Crystal, System, Theory, Remark, "O 1s binding energy shift in the initial-state approximation, relative to the O mean in the pristine film [eV]", Initial-state O 1s core-level binding energy shift relative to the same atom in the defect-free structure [eV]
amorphous InGaZnO₄ generated with a cooling rate of 270 K/ps, "O atom (bonded to 1 In, 2 Ga and 1 Zn; to 1 In, 1 Ga and 1 Zn without the defect; 2.71 Å from the defect) at an O vacancy holding two H (charge 0; as two H on metals; the missing O was bonded to 1 In, 1 Ga and 2 Zn; nearest metals Ga at 1.9 Å, Zn at 2.1 Å, Zn at 3.1 Å, In at 3.3 Å and In at 3.4 Å)", r²SCAN, not checked against measurements; a learned potential made the glass; includes a lasting rearrangement of the glass; with the core hole its sign may differ, 0.03, -0.19